Calculated properties

elementary step N2H4* → NH2NH* + H* on Cl-covered Mo(110) with 5.3 preadsorbed Cl atoms per nm², 1.12 nm² cell by harmonic transition-state theory on r2SCAN+rVV10//rev-vdW-DF2 (remark: the same calculation in rev-vdW-DF2 missed its lab check on clean surfaces' barriers; the layer rearranges into a higher form than its reference, and a lower one may exist; any barrier to entering the layer is left out) -> log10 of the reactive sticking probability at 300 °C, assuming no blocking by the layer 0.0
reaction (CH3)3CNH2* → CH3C(CH2)(CH3)NH2* + H* on Ru(0001) precovered with 1.3 DMPD per nm², 1.59 nm² cell, dmpd: 2,4-dimethylpentadienyl by harmonic transition-state theory on r2SCAN+rVV10//rev-vdW-DF2 (remark: the same calculation in rev-vdW-DF2 missed its lab check on clean surfaces' barriers; any barrier to entering the layer is left out; may be too fast, as any rise to the separated fragments isn't counted) -> log10 of the reactive sticking probability at 300 °C, assuming no blocking by the layer 0.0